Calculated properties

formula & symmetry & method & remark & energy of formation [eV/atom] \\
\hline
Sr$_{2}$LaTaO$_{6}$ & P4/mmm & r2SCAN+rVV10 & doubtful: it includes the strain energy of another functional's geometry & -3.07 \\